Computed values

According to r²SCAN+U, the lanthanum molybdenum oxide La3Mo2O10 (P1) has a shortest Mo–O distance of 1.78 angstrom and a shortest La–O distance of 2.31 angstrom.

At the DFT (r2SCAN) level, ScGaTeO6 (P-31c) shows a vibrational free energy at 50 K of 75 meV/atom, a vibrational free energy at 100 K of 74 meV/atom, a vibrational free energy at 200 K of 68 meV/atom, a vibrational free energy at 298 K of 55 meV/atom, a vibrational free energy at 600 K of -20 meV/atom and a vibrational free energy at 1000 K of -173 meV/atom.